DFT-r2SCAN gives PdPt3 (space group I4/mmm, #139) a formation energy from the elements of 0.0 eV/atom. DFT-r2SCAN gives GdNi9In2 (space group P4/mbm, #127) an average volume per atom of 13 Å³ per atom. DFT-r2SCAN gives Bi6HfO8(PO4)2 (space group C2, #5) an average volume per atom of 14 Å³ per atom. DFT-HSE06 gives K5AgO (space group C2/c, #15) a calculated energy gap of 0.0 eV. DFT-r2SCAN predicts that LaAg4Zn8 (space group I4/mmm, #139) has a Bader partial charge averaged over La sites of 1.46 e, a Bader partial charge averaged over Ag sites of -0.45 e and a Bader partial charge averaged over Zn sites of 0.04 e. r2SCAN+U shifted to the HSE06 gap gives Sr4Mn3O8Cl2 (space group I4/mmm, #139) a calculated absorption onset energy minus bandgap of 0.74 eV, a photon energy hν at the 10 per micron onset of direct absorption of 2.91 eV, an α_direct at λ = 589 nm of 0.12 per μm and an ideal PCE at 0.5 μm absorber thickness (direct transitions only) of 11.5 %. DFT-r2SCAN predicts that Mg2CuAuAs2 (space group Pm, #6) has a G of 28.4 GPa, an E of 76.7 GPa, a transverse contraction ratio of 0.35, a mass density of 6.86 g/cc, a bulk modulus B of 85.7 GPa and a universal elastic anisotropy index of 1.5. DFT-r2SCAN gives LaZnInS3 (space group Pnma, #62) an effective mass of electrons along the crystallographic b axis of 0.37 mₑ, an electron mass parallel to the a-axis of 0.68 mₑ and a me*[001] of 1.7 mₑ. DFT-r2SCAN predicts that Sc2CoInC (space group P4/mmm, #123) has a largest local spin moment inside an integration sphere of 1.69 μ_B. DFT-r2SCAN predicts that YMoN2 (space group Pnma) has an Y-4d N(EF) per eV per Y atom of 0.034, a Mo-4d N(EF) per eV per Mo atom of 0.16 and a N-2p N(EF) per eV per N atom of 0.048. DFT-r2SCAN gives ScIr6Ga5 (space group Immm, #71) a real part ε1 of the complex permittivity for 633 nm light of 6.6 and an imaginary permittivity ε″ at 633 nm of 18. DFT-r2SCAN predicts that V11Ga (space group Immm, #71) has a worst-axis resistivity scaling figure of merit ρ0 × λ of 18.4 ×10⁻¹⁶ Ω m². DFT-r2SCAN gives MnIrGe (space group P-62m, #189) a Bader partial charge averaged over Mn sites of 0.92 e, a Bader partial charge averaged over Ir sites of -1.16 e and a Bader partial charge averaged over Ge sites of 0.24 e. r2SCAN+U+rVV10 shifted to the HSE06 gap predicts that K2Tl2MnCl6 (space group C2/m, #12) has a long-wavelength refractive index of 1.79, an electronic contribution to the dielectric constant of 3.21, a real part of the complex refractive index at 589 nm of 1.83, an optical anisotropy Δn in the long-wavelength limit of 0.037, an optical birefringence at 589 nm of 0.042 and an Abbe no. of 26. DFT-r2SCAN gives RhIr3Ga4 (space group P4/mmm) a Bader partial charge averaged over Rh sites of -0.55 e, a Bader partial charge averaged over Ir sites of -0.92 e and a Bader partial charge averaged over Ga sites of 0.83 e. DFT-r2SCAN gives Fe7RhN2 (space group Fm-3m) an average volume per atom of 11 Å³ per atom. r2SCAN+U gives MnIn3O6 (space group R-3) a net magnetization of 0.4 μB per atom. DFT-r2SCAN predicts that K5Pb24 (space group I-43m) has a G of 8.4 GPa, an E of 23.2 GPa, a transverse contraction ratio of 0.38, a mass density of 8.89 g/cc, a bulk modulus B of 31.8 GPa and a universal elastic anisotropy index of 1.1. r2SCAN+rVV10 predicts that Cs2Pd3S4 (space group Fmmm, #69) has a mean Bader basin volume V_Bader of Cs of 35.5 Å^3, a mean Bader basin volume V_Bader of Pd of 18.9 Å^3 and a mean Bader basin volume V_Bader of S of 26.4 Å^3. DFT-HSE06 gives inverse trirutile Cr2WO6 (space group P42/mnm) a maximum magnitude of the atomic-sphere moment μ(Cr) of 2.43 μ_B. Measurements on it find an ordered moment of 2.1 μB (tetragonal, for Cr, neutron diffraction). DFT-r2SCAN predicts that Ca2Cu6Sb5 (space group I4/mmm) has a Drude plasma energy ħΩ_p of 3.12 eV, a √⟨v_F²⟩ of 5.97 ×10⁵ m/s, a product of electrical resistivity ρ and carrier mean free path λ of 32.4 ×10⁻¹⁶ Ω m², a minimum plasma energy ħω_p of 2.69 eV, a maximum plasma frequency of 3.32 eV and a product of bulk resistivity and mean free path (ρ0λ) along the optimal axis of 29.6 ×10⁻¹⁶ Ω m². DFT-r2SCAN gives LaTi2Rh2 (space group I4/mmm) (remark: metallic, and in good metals electrons carry most of the heat) a Pugh's ratio B/G of 4.42, a longitudinal elastic wave velocity (vl) of 4.55 km/s, a transverse wave speed cT of 1.90 km/s, an average sound velocity of 2.15 km/s, a Debye temperature TD of 236 K and a lower limit of lattice thermal conductivity of 0.63 W/m·K. DFT-r2SCAN predicts that La4FeRu3As4O4 (space group P-42m, #111) has a formation energy from the elements of -2.0 eV/atom. DFT-r2SCAN predicts that Rh4Cu2B3 (space group Amm2, #38) has a stiffness matrix element C44 of 85.0 GPa, a stiffness matrix element C55 of 91.8 GPa and a stiffness matrix element C66 of 88.6 GPa.